Simulation summary

r²SCAN gives monoclinic ZrTa$_6$C$_3$S$_6$ (space group C2/m, No. 12) a real permittivity ε′ at 633 nm of 2.8 and an imaginary part of the relative permittivity at 633 nm of 8.5.